First-principles data

Experiment gives TiO2 (rutile, P42/mnm) a mean surface energy of 2.2 J/m² (anhydrous surface). With rigid-ion Morse (force field), we obtain for the (100) surface of rutile (TiO₂) (11.5 Å thick film) a surface energy of 1.85 J/m^2.
When O2 Si1 (amorphous) is measured, the mean surface energy is 0.259 J/m² (296 K, heat of solution). Calculations on O2 Si1(100) surface (Pna2₁) (5.1 Å thick film) with GGA-PBEsol yield a surface energy of 0.70 J/m^2.
With SevenNet-l3i5 (machine-learned potential), we obtain for Al1 In1 Sb2(112̄0) surface (P3m1) (4.5 Å thick film) a surface energy of 0.33 J/m^2.
Calculations on Mg1 O2 Zn1(100) surface (Cmmm) (3.9 Å thick film) with PET-OMat-S (machine-learned potential) yield a surface energy of 2.52 J/m^2.
Calculations on ferroelectric LiTaO₃(112̄0) surface (7.7 Å thick film) with GGA-PBE yield a surface energy of 1.35 J/m^2.
With PET-OMat-S (machine-learned potential), we obtain for Co1 Ni1 Si4(001) surface (C2/m) (12.9 Å thick film) a surface energy of 1.59 J/m^2.
With PET-OMAD-S (machine-learned potential), we obtain for the (010) surface of beta-Ga2Se3 (Cc) (6.0 Å film) a surface energy of 0.35 J/m^2.
Experiment gives Pd (fcc, Fm-3m) a mean surface energy of 2.1 J/m². With EAM (force field), we obtain for Pd(111) surface (8.9 Å thick film) a surface energy of 1.22 J/m^2.
With LDA, we obtain for 1T-RhTe₂(101̄0) surface (16.9 Å thick film) (remark: doubtful: it includes the strain energy of another functional's geometry) a surface energy of 0.90 J/m^2.
Calculations on the (001) surface of WMo2Si6 (C222) (19.7 Å film) with GGA-PBEsol yield a surface energy of 2.20 J/m^2.
Calculations on Mo1 Ni1 Si1(110) surface (F4̄3m) (9.9 Å thick film) with GGA-PBE yield a surface energy of 1.74 J/m^2.
With MACE-MPA-0 (machine-learned potential), we obtain for the (100) surface of GaBP2 (P-4m2) (8.8 Å film) a surface energy of 0.73 J/m^2.
With GGA-PBE, we obtain for the (100) surface of D022-TiGa3 (I4/mmm) (3.8 Å film) a surface energy of 1.37 J/m^2.
With GGA-PBE, we obtain for antifluorite Mg₂Sn(111) surface (Fm3̄m) (11.7 Å thick film) (remark: doubtful: it includes the strain energy of another functional's geometry) a surface energy of 0.44 J/m^2.
As measured, Pt (phase not stated) has a mean surface energy of 2.28 J/m² (at melting point). With GGA-PBE, we obtain for the (11-20) surface of hcp Pt (P63/mmc) (5.5 Å film) a surface energy of 1.78 J/m^2.
Calculations on rocksalt KF(001) surface (21.2 Å thick film) with GGA-PBE (remark: doubtful: it includes the strain energy of another functional's geometry) yield a surface energy of 0.32 J/m^2.
Calculations on Cd2 Sn1 Te3(100) surface (I4/mmm) (6.6 Å thick film) with GGA-PBE yield a surface energy of 0.38 J/m^2.
With GGA-PBEsol, we obtain for C2 Ge1 Si3(112̄0) surface (P3m1) (9.8 Å thick film) a surface energy of 0.84 J/m^2.
With PET-OMat-S (machine-learned potential), we obtain for Mn1 P2 Ru1(001) surface (P2₁/m) (12.0 Å thick film) a surface energy of 1.90 J/m^2.
Calculations on the (111) surface of Na2O (Fm-3m) (12.8 Å film) with GGA-PBEsol yield a surface energy of 0.37 J/m^2.
With MACE-MPA-0+D3(BJ) (machine-learned potential), we obtain for O4 Ta1 Y1(001) surface (P2₁/c) (7.5 Å thick film) a surface energy of 1.31 J/m^2.
With vdW-DF, we obtain for N2 Ti1 Zr1(110) surface (P4/mmm) (4.4 Å thick film) (remark: doubtful: it includes the strain energy of another functional's geometry) a surface energy of 1.27 J/m^2.
Calculations on Cd1 Sb2 Sn1(112̄0) surface (P3m1) (4.6 Å thick film) with GGA-PBEsol yield a surface energy of 0.33 J/m^2.
With GGA-PBEsol, we obtain for Nb3 Ta1(110) surface (Fm3̄m) (7.0 Å thick film) (remark: doubtful: it includes the strain energy of another functional's geometry) a surface energy of 2.42 J/m^2.
With GGA-PBEsol, we obtain for the (110) surface of SrZn2Ag (P4/mmm) (12.1 Å film) a surface energy of 0.43 J/m^2.
With PET-OMat-S (machine-learned potential), we obtain for CsCl-type RuAl(110) surface (10.6 Å thick film) a surface energy of 2.11 J/m^2.
With SevenNet-0 (machine-learned potential), we obtain for Co1 Cu4(100) surface (C2/m) (14.6 Å thick film) a surface energy of 1.50 J/m^2.
Calculations on Al2 Ni1(001) surface (Immm) (8.0 Å thick film) with GGA-PBE yield a surface energy of 1.57 J/m^2.
Calculations on wurtzite BP(112̄0) surface (P6₃mc) (14.4 Å thick film) with PET-OMat-S (machine-learned potential) yield a surface energy of 1.69 J/m^2.
With MACE-MPA-0 (machine-learned potential), we obtain for N4 Ti3 Zr1(110) surface (P4/mmm) (10.8 Å thick film) a surface energy of 1.23 J/m^2.
Calculations on the (010) surface of W3Ag (Cmmm) (8.8 Å film) with PET-MAD-S 1.6 (machine-learned potential) yield a surface energy of 2.64 J/m^2.
Calculations on Hf1 N2 Ti1(001) surface (Pmmn) (18.7 Å thick film) with SevenNet-0 (machine-learned potential) yield a surface energy of 2.45 J/m^2.